Calculated properties

compound  space group  method  remark  cell volume per atom [Å³ per atom]
NiCu4Ag2Zn  P4/mmm  MACE-MPA-0 (machine-learned potential)  -  13.6
HfTi3Pt18In2  I4mm  PBEsol  -  15.3
hexagonal SbSeCl  P6_3mc  PET-MAD-S 1.6+D3(BJ) (machine-learned potential)  -  27.7
tetragonal Pb2CdBeAs4  I-42m  MACE-MPA-0 (machine-learned potential)  -  26.8
orthorhombic Ga3N2P  Cmc2_1  HSE06  -  13.9
rhombohedral ScBiTe3  R3m  HSE06+D3  -  31.3
monoclinic ScYAsTe  Cm  HSE06  -  24.7
La2CoNiO6  R-3  PBEsol  doubtful  11.0